With optB88-vdW//rev-vdW-DF2, we obtain for an adlayer of atomic C on Rh(111) (1.01 nm² cell) an average formation energy per adsorbate at a coverage of 1.0 nm⁻², relative to gas-phase CH$_4$ and H$_2$ of 1.47 eV, an average formation energy per adsorbate at a coverage of 4.0 nm⁻², relative to gas-phase CH$_4$ and H$_2$ of 1.58 eV, an average formation energy per adsorbate at a coverage of 6.0 nm⁻², relative to gas-phase CH$_4$ and H$_2$ of 1.76 eV, an average formation energy per adsorbate at a coverage of 7.9 nm⁻², relative to gas-phase CH$_4$ and H$_2$ of 1.93 eV, an average formation energy per adsorbate at a coverage of 8.9 nm⁻², relative to gas-phase CH$_4$ and H$_2$ of 2.10 eV and an average formation energy per adsorbate at a coverage of 9.9 nm⁻², relative to gas-phase CH$_4$ and H$_2$ of 2.25 eV. Calculations on H interstitial in amorphous In-Ga-O (In:Ga = 1:1) (N = 180 atoms, sample 4) with HSE06 (relaxed in HSE06) (remark: a learned potential made the glass; not checked against measurements; the RPA puts such levels lower in energy) yield a +1/-1 charge-state transition level measured downward from the CBM (each charge at its preferred site, non-hydride configurations excluded at -1) of -0.84 eV and an E$_c$ − E(+1/-1), lowest-energy site for each charge state of -0.24 eV. With r²SCAN with a full core hole, we obtain for an O atom (neighbours Ga at 1.86 Å (which has 4 O), Ga at 1.92 Å (5 O), Zn at 1.97 Å (4 O)) in non-crystalline In–Ga–Zn oxide with [In]:[Ga]:[Zn] = 2:1:2 (defect-free, melt-quenched sample 1, broadened by 1 eV, energy scale aligned to the experimental peak of ZnO) (remark: such values missed their lab check; a learned potential made the glass) a rising-edge energy at 0.25 Mb in the O K-edge absorption spectrum of 532.60 eV, an absorption-weighted mean photon energy ⟨E⟩ at the O K edge from 528 to 548 eV of 538.67 eV and an O K-edge XAS peak position (only peak) of 535.5 eV. With r²SCAN molecular dynamics, we obtain for one impact of a neutral 35 eV Ar atom on Ru(0001) without adsorbates (normal incidence, aimed 0.1 Å from the center of the widest gap in the top layer, impact parameters 1.46 and 1.58 Å to two top-layer Ru atoms, slab temperature 0 K, depth measured from the topmost host atom (negative above it)) (remark: one trajectory, not a mean) a nearest-neighbor distance d$_{NN}$ of the projectile at 41 fs of 1.82 Å, a nearest-neighbor distance d$_{NN}$ of the projectile at 107.2 fs of 2.76 Å, a nearest-neighbor distance d$_{NN}$ of the projectile at 129.7 fs of 3.09 Å, a nearest-neighbor distance d$_{NN}$ of the projectile at 150.2 fs of 3.54 Å and a nearest-neighbor distance d$_{NN}$ of the projectile at 189.5 fs of 4.43 Å. Calculations on one triplet O2 molecule in a-C:H network whose H atomic fraction is 36% (represented by C$_{96}$H$_{54}$) (at the bottleneck of one simulation cell, centered 1.8 Å from the nearest atom of the unperturbed glass, shortest guest–host contact O···H 1.86 Å) with r²SCAN+rVV10 (remark: the glass is a bond-switching model; the search can miss sites where the gas takes an electron or reacts; another electronic state may be lower; a lower path may be missing) yield a diffusion jump length λ of 4.9 Å, a largest net host-atom displacement for the hop across the barrier of 0.7 Å, an E$_{TS}$ − E(shallower site) for that single hop at coarser settings of 0.67 eV and an energy barrier for that single jump from its lower-energy side at coarser settings of 0.70 eV. With transition-state theory on optB88-vdW//r²SCAN+rVV10, we obtain for the reaction HfI4 → HfI3* + I* on amorphous TiO$_2$ film surface with an areal OH density of 4.1/nm² (in-plane cell area 1.46 nm², pressure of the gas 10 Pa) (remark: r2SCAN+rVV10 missed its lab check on sticking probabilities; one patch of a glass that a learned potential made; other bonds change too; the product can fall back, so it assumes a further step that takes 1 s; with estimated vibrations) a log10(net TOF / s⁻¹) at 150 °C, without competing reactions of -6.3, a log10(net TOF / s⁻¹) at 250 °C, without competing reactions of -5.2, a log10(net TOF / s⁻¹) at 350 °C, without competing reactions of -4.5 and a log10(net TOF / s⁻¹) at 450 °C, without competing reactions of -4.8. Calculations on RP Sr$_5$Ti$_4$O$_{13}$ ((001) film at +2% biaxial strain, space group Cmc21, the ideal Ruddlesden-Popper cell's axes a ≤ b) with PBEsol on r²SCAN+rVV10 geometries (remark: not checked against measurements) yield a mean Born effective charge Z*$_{aa}$ of O of -2.92 e, an average Born effective charge of O along the b axis of -2.92 e and a mean Born effective charge Z*$_{cc}$ of O of -2.98 e. With LAK ΔSCF on r²SCAN geometries, we obtain for an In atom (neighbours O at 2.06, 2.14, 2.22 and 2.28 Å; H at 1.77 Å; nearest metal Zn at 3.04 Å; 1.77 Å from the defect) at an O vacancy holding two H (charge 0; as two H on metals; the missing O was bonded to 3 In and 1 Zn; nearest metals In at 2.1 Å, Zn at 2.1 Å, In at 2.2 Å, In at 2.6 Å and Zn at 2.9 Å) in amorphous In-Zn mixed oxide with a molar In-to-Zn ratio of 1:3 (remark: not checked against measurements; a learned potential made the glass) an indium 3d core-level binding energy minus its mean value in the film without defects of 0.12 eV. With r²SCAN-D4//ωB97X-D3(BJ), we obtain for the gas-phase dissociative ionization e⁻ + AlH2(OtBu) → AlH2⁺ + OtBu + 2 e⁻ (remark: not checked against measurements) a thermochemical threshold at 0 K of 12.02 eV. Calculations on SiMe3(NHSiMe3) adsorbed on bare CoSi2(111), ending in a Si-Co-Si trilayer (coverage 0.91 per nm², intact) with vdW-DF2 (remark: not checked against measurements) yield an adsorbate binding energy E$_b$ (more negative = stronger binding) of -0.57 eV. With ωB97M-V//ωB97X-D3(BJ), we obtain for the gas-phase dissociation SeCl(NEtMe)⁺ → Se(NEtMe)⁺ + Cl (remark: not checked against measurements; the ion is at best metastable) a ΔE of dissociation at 0 K of 2.14 eV. Calculations on B on C's site next to interstitial H in 4H-SiC [P63mc] (in its lowest form at each charge) with HSE (remark: the pair may not be bound; not checked against measurements) yield a ΔE^f (q = -2, E$_F$ = E$_v$, hydrostatic, ΔV/V$_0$ = -1.5%) of 182 meV, a ΔE^f (q = -2, E$_F$ = E$_v$, hydrostatic, ΔV/V$_0$ = +1.5%) of -182 meV, a formation energy at -2% (001) biaxial strain relative to the unstrained crystal, charge state -2, Fermi level at the valence band maximum of 199 meV, a formation energy at +2% (001) biaxial strain relative to the unstrained crystal, charge state -2, Fermi level at the valence band maximum of -573 meV, an E$_{form}$(ε = -1%) − E$_{form}$(ε = 0), uniaxial σ ∥ [100], q = -2, E$_F$ = E$_V$, lowest-energy orientation of -78 meV and an E$_{form}$(ε = +1%) − E$_{form}$(ε = 0), uniaxial σ ∥ [100], q = -2, E$_F$ = E$_V$, lowest-energy orientation of -154 meV. Calculations on [CrCl$_5$(H$_2$O)]²⁻(aq) (octahedrally coordinated, quartet spin state) with B3LYP-D4/C-PCM with no outer waters yield a smallest bond length between Cr and Cl of 2.341 Å, a largest chromium–chlorine bond distance of 2.406 Å and a Cr–O(H2O) bond length of 2.129 Å. With r²SCAN, we obtain for I on Se's site at the intrinsic stacking fault on (111) in ZnSe [F-43m] (charge +1) (remark: not checked against measurements) a dopant segregation energy at the site closest to the fault plane, taken from the side of the polar fault with the lower dopant energy, negative values meaning segregation is favored of -0.013 eV and a dopant segregation energy at the most favorable site near the fault, taken from the side of the polar fault with the lower dopant energy, negative values meaning segregation is favored of -0.015 eV. With PBEsol on r²SCAN geometries, we obtain for the model's only Ti atom bonded to two Al, one C, one Hf and one O in the electrode in a stack of a-HfO$_2$ between two Ti$_3$AlC(001) contacts (remark: atoms' shifts narrowly missed their lab check; one small model of the interface; the stack's own moments are left out) a frozen-orbital (initial-state) Ti 2p binding-energy shift w.r.t. the average in the interior of the electrode of -0.12 eV. Calculations on the gas-phase reaction SnH3Et → SnH4 + C2H4 with transition-state theory on ωB97M(2)//PBE0-D3(BJ) (remark: not checked against measurements) yield a log10 of the high-pressure-limit unimolecular rate constant k∞ in s⁻¹ at 200 °C of -26.8, a log10 of the high-pressure-limit unimolecular rate constant k∞ in s⁻¹ at 300 °C of -19.8 and a log10 of the high-pressure-limit unimolecular rate constant k∞ in s⁻¹ at 400 °C of -14.9. With B2GP-PLYP-D3(BJ)//ωB97X-D3(BJ), we obtain for the gas-phase ion-pair formation e⁻ + InCpMe → InCp⁺ + CH3⁻ + e⁻ (remark: not checked against measurements) a thermochemical threshold at 0 K of 7.93 eV. Calculations on a rutile TiO$_2$ supercell (8 formula units) containing 1 oxygen vacancy and 2 Y substituting for Ti ((110) layer lattice-matched by strain to RuO$_2$, lowest in energy of the arrangements tried, Cm space group, parent rutile cell axes with a ≤ b) with r²SCAN+rVV10 (remark: this method missed its lab check; the rutile cell is partly reconstructed; for one orientation of the dopants; the cell is polar, so this may be a frozen ferroelectric's response; r2SCAN+rVV10 missed a lab check of how strain shifts anatase's soft mode; undoped rutile TiO2 comes out much too soft) yield a frequency of the soft mode polarized along a of 146 cm^-1, a soft phonon frequency for polarization along b of 134 cm^-1, an ω$_{soft}$ (E ∥ c) of 71 cm^-1, an a-axis soft-mode contribution normalized to the a-axis ionic dielectric constant of 0.18, a ratio of the soft-mode dielectric strength to the ionic permittivity along b of 0.20 and a ratio of the soft-mode dielectric strength to the ionic permittivity along c of 0.25. Calculations on adsorbed HCOOH on CH$_3$-terminated amorphous SiO$_2$, with 4.1 CH$_3$ per nm² bonded to surface Si (non-dissociative adsorption, θ = 0.69 nm⁻²) with r²SCAN+rVV10 (remark: one small patch, and a learned potential made the glass; at best metastable, as a reacted form is lower in r2SCAN+rVV10) yield a shortest H-bond length, O-H···O, measured from the adsorbate's H to the acceptor O of 2.01 Å, a largest change in d(C–O) from the free to the adsorbed molecule of -0.011 Å, a largest change in d(O–H) from the free to the adsorbed molecule of 0.008 Å and a largest change in d(C–H) from the free to the adsorbed molecule of 0.002 Å. With r²SCAN, we obtain for t-HfO$_2$:Ba (P42/nmc) with 3.12% Ba on the cation sublattice and 1.56% charge-compensating V_O on the O sublattice (epitaxially strained to the (111) plane of the polar phase at -1% biaxial strain, in its own lowest-energy orientation, single Hf$_{31}$BaO$_{63}$ SQS) (remark: not checked against measurements; the tetragonal cell is distorted, and is tetragonal only on average) a computed band gap (counting any defect levels) of 4.83 eV. Calculations on the gas-phase dissociative electron attachment e⁻ + SiFBrI2 → SiFBrI + I⁻ with B2GP-PLYP-D3(BJ)//ωB97X-D3(BJ) (remark: not checked against measurements) yield a thermochemical threshold at 0 K of 0.11 eV. With DD-PBE0, we obtain for O interstitial in amorphous In-Zn-O (In:Zn = 1:1) (at a site where it rests at charge 0 as a peroxide ion, with O bonded to In at 2.19 Å, In at 2.23 Å, In at 2.30 Å, and O bonded to Zn at 1.99 Å, In at 2.27 Å, Fermi level at the conduction band minimum, against ½O2) (remark: a learned potential made the glass; not checked against measurements, and a related check on crystals missed; one site in one model; includes a lasting rearrangement of the glass) a formation energy in charge state -2 of -1.03 eV. With GGA-PBEsol, we obtain for CrB-type CaSi (remark: not checked against measurements) a ħ²ω_p² (Drude, E ∥ a) of 8.78 eV², a (ħω_p,b)² of 4.89 eV² and a ħ²ω_p² (Drude, E ∥ c) of 13.5 eV². With r²SCAN, we obtain for Li substituting for Ta (LiTa) in cubic TaC [Fm-3m] (rich conditions defined by equilibrium with the elemental solids or by vacancy formation energies falling to zero, other intermetallic or compound phases disregarded) (remark: not checked against measurements; may not be converged with the cell's size) a dissolution energy of Li from bulk Li (Ta-rich) of 0.43 eV and a dissolution energy of Li from bulk Li (C-rich) of -0.20 eV. Calculations on the process Ti(NH$_3$)Br$_2$(a) → Ti(HBr)(NH$_2$)Br(a) at the N/Ti-terminated TiN(100) surface with RPBE//rev-vdW-DF2 yield a forward activation barrier from the adsorbed reactant of 1.62 eV. With r²SCAN ΔSCF on HSE06 geometries, we obtain for a Hf atom (bonded to 6 O at 1.98 to 2.65 Å and 1 Al at 2.90 Å; 1.8 Å from the defect's centre; 0.3 Å into the amorphous HfO2 from the interface) at an O vacancy (charge 0; 0.5 Å into the amorphous Al2O3 from the interface) in a stack of amorphous HfO$_2$ on an amorphous Al$_2$O$_3$ substrate (remark: atoms' shifts narrowly missed their lab check; one small model of the interface; the frozen core made Hf's shifts 21% too large in test molecules) a ΔE$_B$(Hf 4f) referenced to the average line position inside the a-HfO$_2$ layer without the defect of 0.00 eV. Calculations on the reaction O-H* + HfCp(NMe2)3 → O-Hf(C5H5)(NMe2)2* + HNMe2 (first ligand exchange) on hydroxylated monoclinic-phase HfO$_2$ (-111), OH site density 2.3 per nm² terminal plus 2.3 per nm² bridging (1.31 nm² surface cell) with ωB97M-V//r²SCAN+rVV10 (remark: r2SCAN+rVV10 missed its lab check on barriers; a barrierless path may exist; a higher saddle may lie on the way; a lower path may exist; includes a rearrangement after desorption) yield a maximum uphill energy along the full pathway through desorption, from any state to any later one of 0.07 eV. Calculations on the fragmentation of adsorbed SiCl$_2$CH$_3$ into CH$_3$ and SiCl$_2$ adspecies on Si-terminated TaSi$_2$(10-12) with optB88-vdW//rev-vdW-DF2 (remark: not checked against measurements) yield an energy change of the surface reaction, each species adsorbed on its own of 0.15 eV. With CCSD(T)//ωB97X-D3(BJ), we obtain for the gas-phase formation of W(SiHCl$_2$)F$_5$ and HF from WF$_6$ and SiH$_2$Cl$_2$ by silylation (remark: not checked against measurements) a H(products) − H(reactants) at 298 K of 154.5 kJ mol⁻¹. Calculations on nonpolar layered hexagonal AlN with its layers kept flat and 8.33% of its cation sites taken by La in unbroken chains along c (fully relaxed Al$_{44}$La$_4$N$_{48}$ supercell) with GGA-PBEsol (remark: not checked against measurements) yield an E − E$_{wz}$ of 250.9 meV per formula unit. With r²SCAN-D4//ωB97X-D3(BJ), we obtain for the gas-phase dissociation SiPhF3 → SiF3 + Ph (remark: not checked against measurements) a bond cleavage energy at 0 K of 4.36 eV. Calculations on a free-standing (100) film of 3 cation layers cut from rutile (P42/mnm) SnO2 (bare) with r²SCAN+rVV10 (remark: not checked against measurements) yield an average cation Bader charge in cation layer 1 from the surface (averaged over both surfaces) of 2.45 e and an average cation Bader charge in cation layer 2 from the surface (averaged over both surfaces) of 2.58 e.